{"compound": "trigonal Ca3Au2Sb", "space_group": "P-3m1, No. 164", "method": "r2SCAN", "V/N [Å³/atom]": 25.6}
{"compound": "orthorhombic CaPd2Ge", "space_group": "Cmcm, No. 63", "method": "r2SCAN", "V/N [Å³/atom]": 18.7}